r2SCAN molecular dynamics gives the recoil ejection of GeHSiF3 from the surface of Si0.5Ge0.5(100)-(2×1), with one H on each dimer atom, then modified (added HF: 3.3 per nm²) (kick along the outward normal to the group GeHSiF3 as a whole, which has 2 Ge-Ge bonds to the surface and whose Ge lies 3.13 Å below the highest atom, 1.22 nm² cell at 0 K, one trajectory after a recoil of 6.279 eV) a maximum slab-atom displacement d_max as the GeHSiF3 clears the surface of 1.42 Å.